With r²SCAN, we obtain for ScCo [Pm-3m] a mass per unit volume of 5.58 g/cm3, an energy above the lowest-energy combination of other phases of -78 meV atom⁻¹, a cohesive energy per atom of 4.67 eV atom⁻¹ and a D(E_F) of 0.29 per eV per atom. Calculations on PdTe5 [P2/m, No. 10] with r²SCAN+rVV10 yield a mass per unit volume of 7.19 g/cm3, an energy above the lowest-energy combination of other phases of 29 meV atom⁻¹, a cohesive energy per atom of 2.97 eV atom⁻¹ and a D(E_F) of 0.38 per eV per atom. With r²SCAN+D4, we obtain for Bi2S3 [R-3m, No. 166] a mass per unit volume of 6.47 g/cm3 and an energy above the lowest-energy combination of other phases of 32 meV atom⁻¹. Measurements on Bi2S3 (orthorhombic, Pnma) find a density of 6.81 g/cm³. Calculations on Ga2Ti6C [P4/mmm, No. 123] with r²SCAN yield a mass per unit volume of 5.34 g/cm3, an energy above the lowest-energy combination of other phases of 36 meV atom⁻¹, a cohesive energy per atom of 5.14 eV atom⁻¹ and a D(E_F) of 0.70 per eV per atom.